First-principles data

rhombohedral NpZr$_{3}$N$_{6}$ [#148] by HSE → calculated least direct gap 2.28 eV
monoclinic BiRuSe [#14] by HSE → calculated band gap 0.94 eV
V2Mn3CoGa2 [R3m] by r²SCAN → electrons per atom (filled shells, Ga 4s) 1.3, band centre from the Fermi level (filled shells, Ga 4s) -7.76 eV, electrons per atom (filled shells, Ga 4p) 3.0, band centre from the Fermi level (filled shells, Ga 4p) -3.57 eV
rhombohedral Sc$_{2}$MgRh$_{4}$Zn [#166] by r²SCAN → interband ε2 (0.5 eV) 30, interband ε2 (0.75 eV) 59, interband ε2 (1 eV) 21, interband ε2 (1.25 eV) 19, interband ε2 (1.5 eV) 22, interband ε2 (2 eV) 13
rhombohedral CoRh$_{2}$GeO$_{6}$ [#146] by r²SCAN+U → mean electron mass 1.60 electron masses
orthorhombic CeScS$_{3}$ [#62] by r²SCAN → mean Bader charge (Ce) 1.93 e, mean Bader charge (Sc) 1.87 e, mean Bader charge (S) -1.27 e
C10H16 [P-421c] by r²SCAN+rVV10 → mean electron mass 0.56 electron masses
CaPt3AuB [P6/mmm] by r²SCAN → reflectance (450 nm) 54 %, reflectance (550 nm) 59 %, reflectance (633 nm) 59 %, reflectance (650 nm) 58 %